We ran PBEsol on a substitutional boron impurity at the nitrogen site (BN) (next to 2 Hf, 2 Nb and 2 Ti) in orthorhombic HfTi2NbN4 [Cmmm] (1 in every 16 substituted) and found that its electronic DOS in a window of about ±0.4 eV centered on the Fermi energy is 0.396 states/eV per atom.
When V10Si6C [P-31m] is calculated with LDA, the electronic DOS in a window of about ±0.4 eV centered on the Fermi energy is 0.716 states/eV per atom.